{"formula": "RaCd30S31", "sg": "R-3", "xc": "r2SCAN", "ΔH_f [eV atom⁻¹]": -0.76}
{"formula": "IrZr₂₄O₄₇", "sg": "P1", "xc": "r2SCAN", "D_calc [g cm⁻³]": 5.98, "decomposition energy ΔE_d (compound minus competing phases) [meV per atom]": 82, "cohesive energy of the solid [eV atom⁻¹]": 7.45}
{"formula": "CoNi3Si6P2", "sg": "R-3m", "case": "(11-20) surface, no spin", "xc": "r2SCAN", "E_surf [J/m²]": 1.08}
{"formula": "GdHf3Ti7TaO24", "sg": "Pm", "xc": "HSE06", "theoretical band-gap energy [eV]": 4.80}
{"formula": "In₃Pt₂", "sg": "P3̄m1", "xc": "the RPA on formation and cohesion (on r2SCAN's orbitals)", "remark": "from fcc In", "random-phase-approximation (RPA) formation energy [eV atom⁻¹]": -0.53}
{"formula": "Sn₂ZnCdAs₄", "sg": "I4̄", "xc": "G0W0 with spin-orbit coupling", "theoretical band-gap energy [eV]": 0.29}
{"formula": "Rh₄FeMn₂Sb", "sg": "Pmmn", "xc": "r2SCAN", "ΔH_f [eV atom⁻¹]": -0.42}
{"formula": "ZrInCuS₃", "sg": "Cmcm", "xc": "HSE06", "theoretical direct gap E_g^dir [eV]": 1.15, "theoretical fundamental gap including spin–orbit effects [eV]": 1.14}
{"formula": "Na3AlTe3", "sg": "P21/c", "xc": "r2SCAN+rVV10", "E_b (hydrogenic donor) [meV]": 161.75, "effective donor Bohr radius a_D [angstrom]": 4.9, "total (electronic + ionic) dielectric constant ε_0 for screening of a point charge": 9.9}
{"formula": "Sn₅O₆", "sg": "P2₁/c", "case": "(210) surface", "xc": "r2SCAN", "E_surf [J/m²]": 0.46}
{"formula": "AlZn₂Sc₃N", "sg": "Fd3̄m", "xc": "PBEsol", "ΔH_f [eV atom⁻¹]": -0.92}
{"formula": "SnGa₂MgP₄", "sg": "I4̄", "xc": "r2SCAN", "theoretical band-gap energy [eV]": 1.35}
{"formula": "SnSi₂O₆", "sg": "P1̄", "case": "(001) surface", "xc": "r2SCAN+rVV10", "IP [eV]": 7.70}
{"formula": "IrSnTe", "sg": "P2₁/c", "case": "(100) surface", "xc": "r2SCAN", "remark": "on (100), next to Ir", "ΔE‡_diss from CH₄(g) (r²SCAN) [eV]": 0.83, "r²SCAN transition state energy for dissociative chemisorption of CH₄ [eV]": 0.83, "final-state energy for CH₄ dissociation onto adjacent sites (r2SCAN) [eV]": 0.44}
{"formula": "La₂BC", "sg": "C2/m", "case": "(401) surface", "xc": "r2SCAN", "E_surf [J/m²]": 0.60}
{"formula": "TaGa₂CuN₄", "sg": "Pmn2₁", "xc": "r2SCAN", "ΔH_f [eV atom⁻¹]": -0.58}
{"formula": "Hf₄PbC₃Bi", "sg": "P2/m", "xc": "r2SCAN", "ΔH_f [eV atom⁻¹]": -0.83}
{"formula": "Pt₂Ni₃Co", "sg": "C2/m", "xc": "r2SCAN", "bulk modulus K [GPa]": 216}
{"formula": "GaIr₄B₃", "sg": "Pmmm", "xc": "r2SCAN", "ΔH_f [eV atom⁻¹]": -0.08}
{"formula": "SrSiN2", "sg": "I-42d", "xc": "r2SCAN", "shear modulus G [GPa]": 77, "modulus of elasticity [GPa]": 195}
{"formula": "AlGaCa₂O₅", "sg": "Pnma", "xc": "HSE06", "ΔH_f [eV atom⁻¹]": -2.79}
{"formula": "GaTi36O18", "sg": "P3m1", "xc": "r2SCAN", "net magnetic moment μ [μB per atom]": 0.00}
{"formula": "InMgSbTe", "sg": "P4₂/m", "xc": "HSE06", "theoretical direct gap E_g^dir [eV]": 1.70, "theoretical fundamental gap including spin–orbit effects [eV]": 1.51}
{"formula": "Cu₃Ge₂Nb₂O₁₂", "sg": "Pn3̄", "case": "(110) surface", "xc": "r2SCAN+U", "remark": "may be polar", "E_surf [J/m²]": 1.38}